{"formula": "trigonal Ga6P3AsSb2", "sg": "P3m1, no. 156", "xc": "GGA-PBEsol", "bulk modulus K [GPa]": 67}
{"formula": "rhombohedral TiHfCd2O6", "sg": "R3, no. 146", "case": "-1.5% strain applied along the [0001] axis", "xc": "r²SCAN", "atomic volume [Å³ per atom]": 12}
{"formula": "trigonal Mg2SrTe3", "sg": "P-3m1, no. 164", "xc": "GGA-PBEsol", "imaginary refractive index (193 nm)": 2.329}
{"formula": "monoclinic Hf3Te2Se", "sg": "C2/m, no. 12", "xc": "rev-vdW-DF2", "theoretical band gap E_g [eV]": 0.0}
{"formula": "monoclinic As3N5", "sg": "C2/c, no. 15", "xc": "PET-MAD-S 1.6 (machine-learned potential)", "E_f [eV per atom]": 0.7}
{"formula": "Nb3CoNi2Si3", "sg": "P3m1", "xc": "SevenNet-0 (machine-learned potential)", "E_f [eV per atom]": -0.2}
{"formula": "Mg2ScSbN4", "sg": "Pmn21", "xc": "SevenNet-l3i5+D3(BJ) (machine-learned potential)", "atomic volume [Å³ per atom]": 14}
{"formula": "trigonal Zn5CdSSe5", "sg": "P3m1, no. 156", "xc": "GGA-PBEsol", "atomic volume [Å³ per atom]": 23}